Computed values

formula  symmetry  system  method  remark  highest-frequency Γ mode without LO–TO splitting [cm^-1]
Mg5Te6Zn  P-31m, no. 162  uniaxially strained by +2% along [0001]  hybrid DFT (HSE06)  without LO-TO splitting  287
CdPb4Te5  Immm, no. 71  -  PET-OMat-S (machine-learned potential)  without LO-TO splitting  111